Relaxed structures from a DFT study of Te on As's site at the As core of the Lomer edge dislocation in GaAs (F-43m)

They can include metastable forms and reference structures, such as a clean host or a free molecule. Learned potentials proposed many of the starting structures, and made any amorphous part.

The defect in the dipole's cell (As279Ga280Te, charge +1), relaxed in r2SCAN:
560
Lattice="19.9079 -20.1493 -2.0116 19.9108 20.1493 1.9971 0 0 16.0337" pbc="T T T"
Ga 19.961 -18 -0.007
As 22.05 -16.565 -0.008
As 18.088 -16.503 -0.008
Ga 24.426 -12.287 -0.01
Ga 20.438 -12.248 -0.008
Ga 16.544 -12.136 -0.006
Ga 12.63 -11.975 -0.005
As 26.506 -10.889 -0.012
As 18.531 -10.753 -0.007
As 22.45 -10.814 -0.01
As 10.614 -10.673 -0.004
As 14.636 -10.677 -0.006
Ga 8.635 -6.675 -0.003
Ga 12.596 -6.674 -0.005
Ga 16.492 -6.565 -0.006
Ga 20.356 -6.478 -0.009
Ga 24.357 -6.479 -0.012
Ga 28.429 -6.411 -0.025
Ga 32.581 -6.392 -0.001
As 10.615 -5.361 -0.004
As 6.73 -5.224 -0.003
As 14.501 -5.224 -0.005
As 18.348 -5.038 -0.008
As 22.305 -5.03 -0.009
As 26.333 -4.984 -0.014
As 34.709 -4.99 -0.032
As 30.488 -4.887 -0.042
Ga 9.401 -1.238 -0.004
Ga 11.834 -1.239 -0.004
Ga 5.563 -0.823 -0.002
Ga 15.674 -0.822 -0.007
Ga 1.558 -0.742 -0.004
Ga 19.683 -0.743 -0.009
Ga 23.712 -0.699 -0.013
Ga 37.36 -0.697 -0.033
Ga 27.792 -0.613 -0.034
As 19.573 -19.4 2
Ga 18.296 -15.086 1.999
Ga 22.259 -15.141 1.997
As 20.332 -13.67 1.997
As 24.346 -13.739 1.995
As 16.48 -13.513 1.999
Ga 18.525 -9.36 1.998
Ga 22.445 -9.37 1.995
Ga 26.486 -9.404 1.994
Ga 10.615 -9.331 2
Ga 14.624 -9.331 1.998
As 8.607 -8.017 2.001
As 12.622 -8.015 1.999
As 16.575 -7.933 1.998
As 20.465 -7.9 1.996
As 24.454 -7.934 1.994
As 28.498 -7.886 1.993
Ga 10.617 -4.029 2
Ga 6.852 -3.865 2.001
Ga 14.383 -3.864 1.999
Ga 18.149 -3.627 1.997
Ga 22.103 -3.601 1.995
Ga 35.019 -3.616 1.992
Ga 26.148 -3.54 1.994
Ga 30.198 -3.519 1.992
As 8.794 -2.51 2
As 12.44 -2.512 2
As 5.131 -2.213 2.003
As 16.104 -2.213 1.998
As 20.034 -2.148 1.997
As 24.024 -2.116 1.995
As 37.051 -2.103 1.991
As 28.124 -2.015 1.994
Te 32.806 -2.01 1.993
Ga 8.187 1.909 2.002
Ga 13.049 1.909 1.998
Ga 4.061 2.098 2.004
Ga 17.177 2.097 1.997
Ga 21.188 2.145 1.996
Ga 25.125 2.208 1.996
Ga 35.937 2.236 1.99
Ga 28.794 2.677 1.993
Ga 32.267 2.701 1.992
As 10.617 3.106 2
As 6.243 3.467 2.002
As 14.992 3.467 1.998
As 19.095 3.583 1.997
As 23.065 3.635 1.996
As 26.771 3.928 1.994
As 34.287 3.947 1.992
As 30.521 4.281 1.993
Ga 8.596 7.714 2
Ga 12.633 7.714 2
Ga 16.713 7.862 1.998
Ga 20.706 7.896 1.997
Ga 24.599 8.005 1.995
Ga 28.51 8.173 1.994
As 10.614 9.239 1.999
As 14.631 9.263 1.998
As 18.692 9.333 1.998
As 22.612 9.393 1.995
As 26.503 9.471 1.995
Ga 24.65 13.583 1.995
Ga 16.786 13.662 1.991
Ga 20.786 13.668 1.996
As 18.835 15.12 1.996
As 22.793 15.111 1.996
Ga 19.961 -17.998 4.007
As 22.051 -16.564 4.001
As 18.09 -16.499 4.007
Ga 24.427 -12.287 4
Ga 20.438 -12.247 4.001
Ga 16.544 -12.137 4.004
Ga 12.629 -11.975 4.004
As 26.506 -10.889 4
As 18.531 -10.752 4.002
As 22.451 -10.813 4
As 10.614 -10.673 4.004
As 14.636 -10.677 4.003
Ga 8.635 -6.675 4.005
Ga 12.596 -6.674 4.003
Ga 16.492 -6.565 4.003
Ga 20.356 -6.478 4.001
Ga 24.357 -6.479 4.001
Ga 28.429 -6.41 4.011
Ga 32.581 -6.392 3.986
As 10.615 -5.361 4.004
As 6.73 -5.224 4.005
As 14.501 -5.224 4.003
As 18.348 -5.038 4.001
As 22.306 -5.029 4
As 26.333 -4.984 4.002
As 34.709 -4.99 4.015
As 30.488 -4.886 4.027
Ga 9.401 -1.238 4.005
Ga 11.834 -1.239 4.005
Ga 5.563 -0.823 4.008
Ga 15.674 -0.823 4.002
Ga 1.559 -0.742 4.011
Ga 19.683 -0.743 4.002
Ga 23.713 -0.699 4.004
Ga 37.361 -0.697 4.015
Ga 27.793 -0.613 4.022
As 7.755 0.53 4.006
As 13.48 0.53 4.003
As 3.687 0.695 4.009
As 17.55 0.695 4.001
As 21.578 0.744 4.001
As 25.61 0.818 4.002
As 35.49 0.849 4.013
As 29.279 1.337 4.001
As 31.769 1.381 4.004
Ga 10.616 4.631 4.005
Ga 6.403 4.909 4.006
Ga 14.831 4.908 4.003
Ga 18.884 5.006 4.001
Ga 22.851 5.052 4.001
Ga 26.68 5.304 3.998
Ga 34.376 5.317 4.001
Ga 30.524 5.583 3.998
As 8.581 6.212 4.005
As 12.651 6.212 4.004
As 16.795 6.41 4.002
As 20.814 6.474 4.001
As 24.666 6.628 3.999
As 28.514 6.838 3.998
As 32.534 6.839 3.997
Ga 10.606 10.737 4.004
Ga 14.65 10.747 4.003
Ga 18.696 10.776 4.002
Ga 22.617 10.786 4
Ga 26.517 10.816 3.999
As 16.684 12.215 4.003
As 20.676 12.247 4.001
As 24.566 12.216 3.999
As 12.628 12.262 4.004
Ga 19.056 16.544 4.002
Ga 23 16.521 4.001
As 21.117 18.005 4.001
Ga 33.31 -0.49 4.171
As 19.565 -19.402 6.007
Ga 18.298 -15.084 6.011
Ga 22.26 -15.14 6.006
As 20.334 -13.668 6.006
As 24.347 -13.738 6.004
As 16.479 -13.514 6.008
Ga 18.526 -9.359 6.006
Ga 22.446 -9.369 6.004
Ga 26.486 -9.405 6.007
Ga 10.615 -9.33 6.008
Ga 14.624 -9.331 6.007
As 8.606 -8.016 6.009
As 12.622 -8.015 6.007
As 16.575 -7.933 6.007
As 20.466 -7.9 6.005
As 24.455 -7.934 6.005
As 28.498 -7.89 6.014
Ga 10.616 -4.029 6.009
Ga 6.85 -3.865 6.01
Ga 14.385 -3.864 6.008
Ga 18.154 -3.626 6.005
Ga 22.118 -3.599 6.004
Ga 26.197 -3.527 6.005
Ga 34.857 -3.512 6.01
Ga 30.484 -3.35 6.009
As 8.793 -2.511 6.008
As 12.44 -2.513 6.009
As 5.127 -2.214 6.011
As 16.107 -2.214 6.006
As 20.042 -2.148 6.005
As 24.046 -2.119 6.006
As 37.012 -2.117 6.008
As 28.2 -2.024 6.01
As 32.84 -2.027 6.03
Ga 8.187 1.909 6.011
Ga 13.049 1.909 6.007
Ga 4.061 2.099 6.014
Ga 17.177 2.097 6.006
Ga 21.187 2.145 6.006
Ga 25.123 2.209 6.009
Ga 35.946 2.235 6.026
Ga 28.791 2.682 6.007
Ga 32.258 2.708 6.017
As 10.617 3.106 6.009
As 6.244 3.467 6.011
As 14.991 3.467 6.007
As 19.095 3.583 6.006
As 23.064 3.636 6.006
As 26.768 3.931 6.003
As 34.287 3.943 6.004
As 30.516 4.288 6.006
Ga 8.596 7.714 6.01
Ga 12.633 7.714 6.008
Ga 16.713 7.862 6.007
Ga 20.706 7.897 6.005
Ga 24.598 8.006 6.003
Ga 28.51 8.173 6.003
As 10.614 9.24 6.01
As 14.631 9.263 6.009
As 18.691 9.333 6.007
As 22.612 9.393 6.004
As 26.503 9.471 6.003
Ga 24.65 13.583 6.003
Ga 16.786 13.663 6.016
Ga 20.786 13.668 6.006
As 18.835 15.12 6.008
As 22.793 15.111 6.005
Ga 19.958 -17.998 8.01
As 22.049 -16.565 8.008
As 18.081 -16.506 8.009
Ga 24.428 -12.287 8.009
Ga 20.44 -12.245 8.01
Ga 16.545 -12.135 8.011
Ga 12.629 -11.973 8.012
As 26.507 -10.889 8.01
As 18.532 -10.752 8.011
As 22.452 -10.812 8.008
As 10.613 -10.672 8.013
As 14.637 -10.675 8.011
Ga 8.635 -6.675 8.014
Ga 12.597 -6.674 8.012
Ga 16.494 -6.564 8.011
Ga 20.361 -6.477 8.009
Ga 24.367 -6.473 8.008
Ga 28.459 -6.379 8.008
Ga 32.584 -6.374 8.004
As 10.615 -5.361 8.013
As 6.73 -5.224 8.014
As 14.502 -5.224 8.012
As 18.351 -5.038 8.01
As 22.312 -5.029 8.009
As 26.347 -4.978 8.009
As 34.7 -4.975 8.006
As 30.522 -4.851 8.006
Ga 9.401 -1.238 8.013
Ga 11.834 -1.239 8.013
Ga 5.56 -0.823 8.016
Ga 15.675 -0.823 8.01
Ga 1.551 -0.742 8.018
Ga 19.686 -0.743 8.01
Ga 23.718 -0.698 8.01
Ga 37.339 -0.691 8.01
Ga 27.807 -0.614 8.014
Ga 33.245 -0.608 8.024
As 7.753 0.529 8.015
As 13.481 0.529 8.011
As 3.684 0.695 8.017
As 17.551 0.694 8.009
As 21.581 0.744 8.009
As 25.615 0.817 8.01
As 35.443 0.823 8.009
As 29.283 1.341 8.008
As 31.772 1.348 8.006
Ga 10.617 4.631 8.013
Ga 6.404 4.909 8.015
Ga 14.831 4.908 8.011
Ga 18.884 5.007 8.01
Ga 22.849 5.053 8.01
Ga 26.679 5.306 8.008
Ga 34.374 5.316 8.009
Ga 30.522 5.587 8.011
As 8.582 6.212 8.014
As 12.651 6.213 8.013
As 16.794 6.411 8.012
As 20.813 6.475 8.01
As 24.664 6.629 8.008
As 28.511 6.841 8.008
As 32.534 6.841 8.006
Ga 10.613 10.743 8.013
Ga 14.644 10.753 8.011
Ga 18.697 10.775 8.013
Ga 22.617 10.786 8.008
Ga 26.516 10.817 8.007
As 16.685 12.212 8.018
As 20.676 12.247 8.011
As 24.565 12.216 8.007
As 12.629 12.277 8.013
Ga 19.032 16.549 8.014
Ga 22.992 16.522 8.01
As 21.105 18.002 8.011
As 19.565 -19.402 10.012
Ga 18.298 -15.084 10.008
Ga 22.26 -15.141 10.012
As 20.334 -13.669 10.012
As 24.346 -13.74 10.012
As 16.479 -13.514 10.014
Ga 18.527 -9.359 10.014
Ga 22.449 -9.368 10.012
Ga 26.494 -9.396 10.011
Ga 30.524 -9.401 10.01
Ga 10.615 -9.33 10.017
Ga 14.625 -9.33 10.015
As 8.606 -8.016 10.018
As 12.622 -8.015 10.016
As 16.576 -7.932 10.015
As 20.468 -7.899 10.013
As 24.459 -7.931 10.011
As 28.508 -7.876 10.01
Ga 10.616 -4.029 10.017
Ga 6.849 -3.865 10.018
Ga 14.385 -3.864 10.016
Ga 18.155 -3.626 10.013
Ga 22.122 -3.598 10.012
Ga 26.209 -3.52 10.011
Ga 34.84 -3.516 10.009
Ga 30.517 -3.354 10.01
As 8.792 -2.511 10.017
As 12.44 -2.513 10.017
As 5.125 -2.214 10.02
As 16.108 -2.214 10.014
As 20.044 -2.149 10.013
As 24.05 -2.119 10.012
As 37.001 -2.117 10.007
As 28.214 -2.024 10.011
As 32.832 -2.023 10.009
Ga 8.186 1.909 10.019
Ga 13.049 1.909 10.015
Ga 4.059 2.098 10.02
Ga 17.177 2.097 10.014
Ga 21.188 2.145 10.013
Ga 25.124 2.209 10.012
Ga 35.932 2.219 10.007
Ga 28.792 2.683 10.01
Ga 32.261 2.689 10.009
As 10.617 3.106 10.017
As 6.243 3.467 10.019
As 14.991 3.467 10.015
As 19.095 3.583 10.014
As 23.065 3.636 10.013
As 26.769 3.931 10.011
As 34.284 3.937 10.009
As 30.524 4.28 10.01
Ga 8.599 7.716 10.018
Ga 12.634 7.716 10.017
Ga 16.712 7.864 10.015
Ga 20.705 7.897 10.014
Ga 24.598 8.006 10.012
Ga 28.508 8.176 10.011
As 10.617 9.243 10.018
As 14.63 9.266 10.017
As 18.691 9.333 10.017
As 22.611 9.393 10.013
As 26.501 9.473 10.012
Ga 24.649 13.584 10.012
Ga 16.774 13.679 10.017
Ga 20.783 13.67 10.015
As 18.832 15.12 10.016
As 22.792 15.111 10.014
Ga 19.961 -17.999 12.013
As 22.05 -16.565 12.016
As 18.09 -16.499 12.012
Ga 24.427 -12.287 12.014
Ga 20.439 -12.247 12.016
Ga 16.545 -12.136 12.017
Ga 12.629 -11.975 12.019
As 26.507 -10.89 12.012
As 18.531 -10.752 12.018
As 22.451 -10.813 12.015
As 10.614 -10.673 12.021
As 14.636 -10.677 12.019
Ga 8.635 -6.675 12.022
Ga 12.597 -6.673 12.02
Ga 16.494 -6.564 12.019
Ga 20.361 -6.477 12.017
Ga 24.367 -6.473 12.015
Ga 28.459 -6.379 12.012
Ga 32.584 -6.374 12.014
As 10.615 -5.361 12.021
As 6.73 -5.224 12.022
As 14.502 -5.224 12.02
As 18.351 -5.037 12.018
As 22.312 -5.029 12.016
As 26.347 -4.978 12.013
As 34.7 -4.975 12.011
As 30.522 -4.851 12.013
Ga 9.401 -1.238 12.021
Ga 11.834 -1.239 12.021
Ga 5.56 -0.823 12.023
Ga 15.675 -0.823 12.018
Ga 1.552 -0.742 12.023
Ga 19.685 -0.743 12.017
Ga 23.718 -0.698 12.014
Ga 37.339 -0.691 12.005
Ga 27.807 -0.614 12.007
Ga 33.245 -0.608 11.994
As 7.753 0.529 12.023
As 13.481 0.529 12.019
As 3.684 0.695 12.024
As 17.551 0.694 12.017
As 21.58 0.744 12.017
As 25.615 0.817 12.015
As 35.443 0.823 12.005
As 29.283 1.341 12.013
As 31.772 1.348 12.012
Ga 10.617 4.631 12.021
Ga 6.404 4.909 12.023
Ga 14.831 4.909 12.019
Ga 18.883 5.007 12.018
Ga 22.85 5.053 12.017
Ga 26.679 5.306 12.014
Ga 34.374 5.316 12.008
Ga 30.522 5.587 12.009
As 8.583 6.213 12.022
As 12.651 6.213 12.021
As 16.794 6.411 12.019
As 20.813 6.474 12.018
As 24.664 6.629 12.016
As 28.511 6.841 12.013
As 32.534 6.841 12.012
Ga 14.644 10.756 12.02
Ga 18.693 10.779 12.019
Ga 22.616 10.786 12.017
Ga 26.516 10.817 12.017
As 16.682 12.219 12.02
As 20.675 12.247 12.018
As 24.565 12.216 12.016
As 12.63 12.278 12.021
Ga 22.99 16.523 12.018
Ga 19.023 16.554 12.019
As 21.102 18.002 12.018
As 19.573 -19.4 14.02
Ga 18.296 -15.086 14.02
Ga 22.26 -15.141 14.02
As 20.332 -13.67 14.021
As 24.346 -13.739 14.019
As 16.48 -13.513 14.023
Ga 18.526 -9.36 14.022
Ga 22.446 -9.37 14.019
Ga 26.486 -9.405 14.015
Ga 10.615 -9.331 14.025
Ga 14.624 -9.331 14.023
As 8.607 -8.017 14.026
As 12.622 -8.015 14.024
As 16.575 -7.933 14.023
As 20.465 -7.9 14.021
As 24.455 -7.934 14.017
As 28.498 -7.89 14.007
Ga 10.616 -4.029 14.025
Ga 6.85 -3.865 14.026
Ga 14.385 -3.864 14.024
Ga 18.154 -3.626 14.022
Ga 22.118 -3.599 14.02
Ga 26.197 -3.527 14.016
Ga 34.856 -3.512 14.007
Ga 30.484 -3.349 14.011
As 8.793 -2.511 14.025
As 12.44 -2.513 14.025
As 5.127 -2.214 14.028
As 16.107 -2.213 14.023
As 20.042 -2.148 14.021
As 24.046 -2.118 14.019
As 37.011 -2.117 14.007
As 28.2 -2.025 14.011
As 32.84 -2.027 13.988
Ga 8.187 1.909 14.027
Ga 13.049 1.909 14.023
Ga 4.061 2.098 14.027
Ga 17.177 2.097 14.021
Ga 21.187 2.146 14.02
Ga 25.123 2.209 14.016
Ga 35.945 2.235 13.988
Ga 28.791 2.681 14.014
Ga 32.258 2.708 14.001
As 10.617 3.106 14.025
As 6.244 3.467 14.027
As 14.991 3.467 14.023
As 19.095 3.583 14.022
As 23.064 3.636 14.021
As 26.768 3.931 14.019
As 34.287 3.943 14.013
As 30.516 4.287 14.013
Ga 8.599 7.716 14.026
Ga 12.634 7.716 14.024
Ga 16.712 7.864 14.023
Ga 20.706 7.896 14.021
Ga 24.598 8.005 14.02
Ga 28.51 8.172 14.019
As 10.617 9.243 14.024
As 14.63 9.266 14.024
As 18.692 9.333 14.022
As 22.612 9.393 14.021
As 26.503 9.47 14.02
Ga 24.649 13.584 14.02
Ga 16.774 13.679 14.022
Ga 20.783 13.67 14.022
As 18.832 15.12 14.021
As 22.791 15.111 14.021
Ga 33.309 -0.491 15.849
As 7.754 0.53 16.031
As 13.48 0.53 16.028
As 3.687 0.695 16.032
As 17.55 0.695 16.026
As 21.578 0.745 16.024
As 25.609 0.818 16.023
As 35.489 0.849 16.001
As 29.278 1.337 16.019
As 31.768 1.381 16.013
Ga 10.617 4.631 16.029
Ga 6.403 4.909 16.031
Ga 14.831 4.908 16.028
Ga 18.884 5.006 16.026
Ga 22.85 5.052 16.025
Ga 26.68 5.304 16.023
Ga 34.376 5.317 16.016
Ga 30.524 5.582 16.021
As 8.582 6.212 16.029
As 12.651 6.213 16.028
As 16.795 6.411 16.027
As 20.814 6.474 16.026
As 24.666 6.628 16.025
As 28.514 6.838 16.024
As 32.534 6.839 16.021
Ga 10.613 10.743 16.03
Ga 14.644 10.753 16.029
Ga 18.697 10.775 16.025
Ga 22.617 10.786 16.025
Ga 26.517 10.816 16.024
As 16.685 12.212 16.021
As 20.676 12.247 16.025
As 24.566 12.216 16.024
As 12.629 12.277 16.029
Ga 19.031 16.549 16.023
Ga 22.992 16.522 16.025
As 21.104 18.002 16.025
